Formula & Symmetry & Theory & Remark & Result \\
\hline
monoclinic La$_4$YTe$_7$(001) slab & Cm & r²SCAN & on the first side of (001), O next to La, H to La and Te & r2SCAN activation energy for dissociation of adsorbed H$_2$O 0.90 eV; energy of dissociatively adsorbed H$_2$O with adjacent fragments, using the r²SCAN functional -0.61 eV; r²SCAN transition state energy for dissociative chemisorption of H$_2$O -0.139 eV \\
tetragonal Ni$_5$SbTe$_2$ & I4/mmm & r2SCAN+rVV10 & - & volume 16.9 A^3/atom \\